Computed values

Mg6Ga2N (Fm-3m), (111) facet, 9.9 Å thick by DFT (r2SCAN) -> electronic density of states near the Fermi level (within about 0.2 eV) 0.459 states/eV per atom
Sc2Zr2Ag (I4/mmm) by DFT (LDA) -> electronic density of states near the Fermi level (within about 0.2 eV) 1.252 states/eV per atom
YRhZn (P-62m), (10-10) facet, 12.2 Å thick by r2SCAN+rVV10 (remark: doubtful) -> electronic density of states near the Fermi level (within about 0.2 eV) 0.380 states/eV per atom
Ba2RhPdGa (P4/nmm), (101) facet, 8.5 Å thick by DFT (PBEsol) -> electronic density of states near the Fermi level (within about 0.2 eV) 0.562 states/eV per atom
ZrIrAs (Imm2), (100) facet, 8.3 Å thick by mBEEF -> electronic density of states near the Fermi level (within about 0.2 eV) 0.451 states/eV per atom
SrLa4Te5 (I4/mmm) by hybrid DFT (HSE06) -> electronic density of states near the Fermi level (within about 0.2 eV) 0.486 states/eV per atom
ScHf2NiCu2Al3 (Amm2), (010) facet, 22.3 Å thick by hybrid DFT (HSE06) -> electronic density of states near the Fermi level (within about 0.2 eV) 0.457 states/eV per atom
LaNiAs2 (P4/nmm), (100) surface, 4.0 Å film by mBEEF -> electronic density of states near the Fermi level (within about 0.2 eV) 0.451 states/eV per atom